Calculated properties

| Formula | Space group | Method | Result |
|---|---|---|---|
| Ba2Pd2As | C2/m | r²SCAN+rVV10 | partial DOS of Ba 5d states at EF per eV and Ba atom 0.41; partial DOS of Pd 4d states at EF per eV and Pd atom 0.21; partial DOS of As 4s states at EF per eV and As atom 0.030; partial DOS of As 4p states at EF per eV and As atom 0.38 |
| YPtZn2Ga | Imm2 | r2SCAN meta-GGA | calculated band gap Eg 0.00 eV |